Calculated properties

r2SCAN+rVV10//rev-vdW-DF2 predicts that SiHBr adsorbed on the (010) surface of ScSi with mixed Sc/Si termination (lattice parameters c < a < b) (remark: the same calculation in rev-vdW-DF2 missed its lab check; some starts fell apart, so it may be short-lived) has a formation energy E$_f$ with respect to gaseous SiH$_4$, HBr and H$_2$ of -1.69 eV. r2SCAN+rVV10//rev-vdW-DF2 predicts that cyclo[CCHCHCHCH] adsorbed on Si-terminated MnP-type RhSi(011) (axes b < a < c) precovered with 12.6 Si per nm² (1.58 nm² cell) (remark: the same calculation in rev-vdW-DF2 missed its lab check on clean surfaces; the surface itself rearranges; the search may have missed a lower arrangement of the layer) has a reaction energy of formation from gaseous CH$_4$ and gaseous H$_2$ of 5.91 eV and an adsorption energy penalty vs. the clean surface (positive = weaker binding) of -0.30 eV. HISS predicts that V_O near the Al$_2$O$_3$/In$_{0.5}$Ga$_{0.5}$As(110) interface (0.3 Å into the amorphous Al2O3 from interface 1, the upper (110) face of In0.5Ga0.5As against Al2O3, at a site bonded to 2 Al + 1 Ga, Fermi level at the VBM of In0.5Ga0.5As, against O2 molecules) (remark: one site in one model; includes a wider rearrangement of the stack; the carrier is trapped on other atoms nearby; not converged with the cell's size; not checked against measurements) has a formation energy (q = +1) of 4.05 eV. r²SCAN gives an H atom in an interstitial position near the boundary between orthorhombic HfO$_2$(100) and amorphous Al$_2$O$_3$ (1.5 Å into the orthorhombic HfO2 from interface 1, bonded to 1 Hf + 1 O at charge +1, bonded to 2 Hf at charge -1, Fermi level at the VBM of orthorhombic HfO2, against H2 molecules) (remark: one site in one model; not checked against measurements) a formation energy (q = +1) of -2.10 eV and a formation energy (q = -1) of 4.26 eV. r2SCAN+rVV10//rev-vdW-DF2 predicts that H(ads) on NiSi$_2$(111) (Si termination, Cl precoverage 5.2 nm⁻²) (in-plane cell area 1.15 nm²) (remark: the same calculation in rev-vdW-DF2 missed its lab check on clean surfaces) has a reaction energy of formation from gaseous H$_2$ of -0.31 eV and an adsorption energy penalty vs. the clean surface (positive = weaker binding) of 0.10 eV. rev-vdW-DF2 predicts that CH$_3$CHCH$_3$ adsorbate on Ni$_2$Al$_3$(10$\bar{1}$1), Al-terminated (remark: this method missed its lab check) has a reaction energy of formation from gaseous CH$_4$ and gaseous H$_2$ of 1.05 eV. optB88-vdW//rev-vdW-DF2 predicts that CNH$_2$ on Al-terminated D0₂₃-ZrAl$_3$(110) (remark: the same calculation in rev-vdW-DF2 missed its lab check) has a formation energy E$_f$ with respect to gaseous CH$_4$, NH$_3$ and H$_2$ of 1.61 eV. r²SCAN predicts that an O vacancy near the interface of Hf0.5Zr0.5O2/SiO2 on Si(001) (0.2 Å into the Si from interface 4, the lower (001) face of Si against SiO2, at a site bonded to 2 Si, Fermi level at the VBM of Si, against O2 molecules) (remark: one site in one model; not checked against measurements) has a formation energy (q = 0) of 4.69 eV, a formation energy (q = -1) of 6.98 eV and a formation energy (q = -2) of 8.05 eV. DD-PBE0 predicts that the Cl_O defect in a-In-Ga-Zn-O with a cation ratio of In:Ga:Zn = 1:1:2 (taking the place of an O originally bonded to In 2.04 Å, Zn 2.07 Å, Zn 2.10 Å, In 2.17 Å, μ$_e$ at the conduction band minimum, reservoirs ½Cl$_2$ and ½O$_2$) (remark: a learned potential made the glass; not checked against measurements; one site in one model; includes a lasting rearrangement of the glass) has a defect formation energy, q = +1 of 0.86 eV. r2SCAN+rVV10 gives a near-interface oxygen interstitial in a-Al$_2$O$_3$/ML-MoS$_2$ (0.2 Å into the monolayer MoS2 from interface 1, bonded to 1 S at charge 0, bonded to 1 Al + 1 S at charge -2, Fermi level at the VBM of monolayer MoS2, against O2 molecules) (remark: one site in one model; includes a wider rearrangement of the stack; not converged with the cell's size; not checked against measurements) a formation energy (q = -1) of 1.21 eV and a formation energy (q = -2) of 3.06 eV. rev-vdW-DF2 predicts that NH$_2$NH on CO-precovered Mo(110) (12.5 CO/nm²) (in-plane cell area 1.12 nm²) (remark: this method missed its lab check on clean surfaces) has a reaction energy of formation from gaseous NH$_3$ and gaseous H$_2$ of 0.09 eV and an adsorption energy penalty vs. the clean surface (positive = weaker binding) of 0.47 eV. r²SCAN gives an O vacancy near the interface of orthorhombic Hf0.5Zr0.5O2(100) on amorphous Al2O3 (2.9 Å into the amorphous Al2O3 from interface 2, at a site bonded to 3 Al, Fermi level at the VBM of orthorhombic Hf0.5Zr0.5O2, against O2 molecules) (remark: one site in one model; not checked against measurements) a formation energy (q = +1) of 2.93 eV and a formation energy (q = 0) of 6.21 eV. rev-vdW-DF2 gives cyclo[CCCHCHCHCH] adsorbed on Si/Ti-terminated Ti5Si3(0001) (remark: this method missed its lab check; the program warned about an electronic state) a reaction energy of formation from gaseous CH$_4$ and gaseous H$_2$ of 4.84 eV. r2SCAN+rVV10//rev-vdW-DF2 gives SiH$_3$* on Ni/Si-terminated NiSi(111) bearing 1.9 pre-adsorbed 1-dimethylamino-2-propoxide (dmap) ligands per nm² (1.54 nm² cell, dmap: 1-dimethylamino-2-propoxide) (remark: the same calculation in rev-vdW-DF2 missed its lab check on clean surfaces; the layer has a lower arrangement that the search missed) a reaction energy of formation from gaseous SiH$_4$ and gaseous H$_2$ of -1.03 eV. r²SCAN predicts that near-interface N_Si in the SiO$_2$/Si(001) system (1.5 Å into the Si from interface 2, at a site bonded to 2 O + 2 Si, Fermi level at the VBM of Si, against N2 molecules and Si) (remark: one site in one model; a nearby site is lower; a lower state of another sort isn't counted; includes a wider rearrangement of the stack; its rebonding leaves an atom further out short of a bond; not checked against measurements) has a formation energy (q = -1) of 2.22 eV. rev-vdW-DF2 gives cyclic CH$_2$CH$_2$CH$_2$CHCHCH adsorbed on the Rh(100) surface (remark: this method missed its lab check) a reaction energy of formation from gaseous CH$_4$ and gaseous H$_2$ of 3.74 eV.